Simulation summary

compound & space group & system & method & result & experiment \\
\hline
L12 TaCo$_{3}$ & Pm$\bar{3}$m, no. 221 & under 1.5 GPa pressure & PBEsol & lattice constant a 3.581 Å; density 12.94 g/cm³; mean distance to the nearest neighbour 2.532 Å; shortest distance from Co to its first shell of neighbours 2.532 Å; longest distance from Co to its first shell of neighbours 2.532 Å; change in volume -0.542 % & TaCo3 (α, Cu3Au type, Pm-3m) at ambient pressure: density 12.25 g/cm³ (X-ray density, metastable phase, X-ray diffraction); TaCo3 (α, fcc, Pm-3m) at ambient pressure: a = 3.647 Å \\
Cu2CoPtAl4 & Cmmm & -2% biaxial strain in the (100) plane & PBEsol & lattice constant a 6.096 Å; lattice constant b 11.55 Å; lattice constant c 2.905 Å; density 7.942 g/cm³; mean distance to the nearest neighbour 2.509 Å; shortest distance from Pt to its first shell of neighbours 2.613 Å & - \\